According to DFT-r2SCAN, CoGe2O6 [#136] has a ΔE_f of -1.55 eV atom⁻¹.

According to learned potential, on a structure that it relaxed and DFT didn't, a (102)-oriented surface of CoPt2Zn [#123] (slab: large) has an E_ads(O) from an ML potential on its own relaxed geometry without DFT relaxation of 0.51 eV, a ML-potential ΔE_ads(CO) on the ML-relaxed, not DFT-relaxed, structure of -1.37 eV and an O adsorption energy minus CO adsorption energy from a machine-learned potential (geometry optimised with that potential, not DFT) of 1.88 eV.

At the DFT-r2SCAN level, a (311)-oriented surface of B5CMn6 [#38] shows a surface energy σ of 2.17 J/m².

According to DFT-r2SCAN, Ba2CsO12ReW2 [#2] has a ΔE_f of -2.59 eV atom⁻¹.